{"compound": "hexagonal Co", "space_group": "P6_3/mmc", "system": "pure shear stress on the (11-22) plane in the [-1-123] direction", "method": "DFT (PBEsol)", "magnetic moment (per 2-atom cell, at 14% shear strain) [μB]": 3.22, "magnetic moment (per 2-atom cell, at 14.9% shear strain) [μB]": 3.23, "magnetic moment (per 2-atom cell, at 15.8% shear strain) [μB]": 3.23, "magnetic moment (per 2-atom cell, at 17.5% shear strain) [μB]": 3.25}
{"compound": "cubic Fe", "space_group": "Im-3m", "system": "[110] tensile deformation with full transverse and shear relaxation", "method": "DFT (PBEsol)", "remark": "past the first instability in PBEsol", "magnetic moment (per 1-atom cell, at 15% tensile strain) [μB]": 2.3, "magnetic moment (per 1-atom cell, at 17.5% tensile strain) [μB]": 2.35, "magnetic moment (per 1-atom cell, at 20% tensile strain) [μB]": 2.4, "magnetic moment (per 1-atom cell, at 22.5% tensile strain) [μB]": 2.43, "magnetic moment (per 1-atom cell, at 25% tensile strain) [μB]": 2.45, "magnetic moment (per 1-atom cell, at 27.5% tensile strain) [μB]": 2.47}